Cu (111), bare, reaction SiMe3(NHSiMe3) → hmds* + H* (by N-H scission; SiMe3(NHSiMe3) = hexamethyldisilazane), 0.88 nm² surface unit cell | r²SCAN+rVV10 (remark: not checked against measurements) | annealed-surface reaction energy, separated reactants to adsorbed products 0.11 eV
Ru(EtCp) adsorbed on Ru(10-11) | r²SCAN+rVV10//rev-vdW-DF2 (remark: the same calculation in rev-vdW-DF2 missed its lab check) | formation energy, ΔE_form, using solid Ru, CH₄ gas and H₂ gas as references 5.80 eV
Rh [Fm-3m], step along [010] on the (100) surface, unreconstructed, one layer high, from the vicinal (301) surface with terraces 5.7 Å wide, for the Rh atom with 9 neighbours within 3.20 Å | DFT (PBEsol) | displacement u⊥ from the bulk lattice site (normal to the vicinal plane, positive outwards) -0.03 Å | average relative bond-length change Δd/d_bulk -0.7 % | centroid of the occupied d-projected DOS with respect to EF -2.60 eV
ferroelectric orthorhombic HfO₂, hydrogen-hydrogen pair (Hᵢ–Hᵢ), lowest-energy configuration for each charge state | DFT (r2SCAN) (remark: not checked against measurements) | minimum principal component of the elastic dipole tensor for q = 0 (positive = expansive) 6.5 eV | median of the three elastic dipole tensor eigenvalues for the defect with charge 0 (positive when the crystal tends to expand) 7.2 eV | maximum eigenvalue of the elastic dipole tensor Pij for q = 0 (positive = expansive) 9.3 eV
gas-phase dissociative ionization e⁻ + GeCl(OEt) → GeCl⁺ + OEt + 2 e⁻ | r²SCAN-D4//ωB97X-D3(BJ) (remark: not checked against measurements; a structure keeps a stray imaginary mode) | thermochemical threshold at 0 K 11.23 eV
bixbyite In₂O₃ [Ia3̄, no. 206], substitutional phosphorus on the indium site, charge +2, C2 symmetry, atom: the defect's P, with 4 O as neighbours | DFT (r2SCAN) | largest wavenumber from the one-atom partial Hessian (rest of the lattice frozen) 724 cm⁻¹ | ν̃_E (intermediate-stiffness axis, all other atoms fixed) 649 cm⁻¹ | single-atom vibrational frequency in the softest direction with all other atoms frozen 626 cm⁻¹
Si-terminated MnP-type RhSi(011) with one Si atom replaced by As at a depth of 2.6 Å, axes chosen so that b < a < c | rev-vdW-DF2 (remark: this method missed its lab check on pure metals) | substitution energy of As for Si (As referenced to gas-phase AsH₃ minus 3/2 H₂, Si to solid Si) 0.07 eV | E_seg (vs. equivalent site 4.2 Å deep, negative when this site is preferred) 0.17 eV
the gas-phase dissociative ionization e⁻ + GeH2MeCl → GeH2Me + Cl⁺ + 2 e⁻ | PBE0-D3(BJ)//ωB97X-D3(BJ) (remark: not checked against measurements) | thermochemical threshold at 0 K 17.18 eV